Simulation summary

formula & system & functional & remark & total energy referenced to 0.25 rutile-phase TiO$_{2}$ plus 0.75 rutile-phase GeO$_{2}$ [meV per formula unit] \\
\hline
a (001) superlattice of rutile TiO2 and GeO2 & 1 and 3 cation planes in turn, stress-free & LDA & not checked against measurements & 78.4 \\